Calculated properties

Calculations on intermetallic Y₃RuNi₂ (P4/mmm) with SevenNet-0 (machine-learned potential) yield a volume of 19.7 Å³ per atom.
With PBEsol+D3(BJ), we obtain for AlSiCN (P3m1) (biaxially strained by +3% in the (112̄0) plane) a volume of 10.8 Å³ per atom.